When the reaction Ru(dmbd)(CO)3(g) + 10 N2O(g) → Ru(s) + 4 CO2(g) + 5 CO(g) + 5 H2(g) + 10 N2(g) (dmbd: 2,3-dimethylbutadiene) is calculated with optB88-vdW//rev-vdW-DF2 (remark: this method missed its lab check, putting depositions too far uphill), the electronic energy change of the reaction, ΔE is -17.69 eV, the ΔG_rxn (200 °C, each gas at 1 bar) is -28.04 eV, the ΔG_rxn (300 °C, each gas at 1 bar) is -29.85 eV and the ΔG_rxn (400 °C, each gas at 1 bar) is -31.68 eV.
We ran optB88-vdW//rev-vdW-DF2 on the reaction MoH2Cp2(g) + 10 O2(g) → Mo(s) + 10 CO2(g) + 6 H2(g) (remark: this method missed its lab check, putting depositions too far uphill) and found that its electronic energy change of the reaction, ΔE is -40.76 eV, its ΔG_rxn (200 °C, each gas at 1 bar) is -44.01 eV, its ΔG_rxn (300 °C, each gas at 1 bar) is -44.56 eV and its ΔG_rxn (400 °C, each gas at 1 bar) is -45.13 eV.